Computed values

Formula, System, Method, Remark, O 1s BE shift (initial state only) vs. mean O BE of the defect-free film [eV], Initial-state O 1s core-level binding energy shift relative to the same atom in the defect-free structure [eV]
InGaZnO₄ in a low-density amorphous state at 5.53 g/cm³, "O atom (bonded to 3 In; to 3 In and 1 Zn without the defect; 3.80 Å from the defect) at an O vacancy holding one H (charge -1; as H on metal; the missing O was bonded to 1 In and 2 Zn; nearest metals Zn at 1.2 Å, In at 1.9 Å, Zn at 2.1 Å, Ga at 3.1 Å and Zn at 3.7 Å)", DFT (r2SCAN), "not checked against measurements; a learned potential made the glass; metals trap two of the electrons, and in HSE06 such forms are almost never as stable as charge +1; includes a lasting rearrangement of the glass; without the cell's charged background, about 0.2 eV higher per unit of positive charge; with the core hole its sign may differ", -0.29, -0.53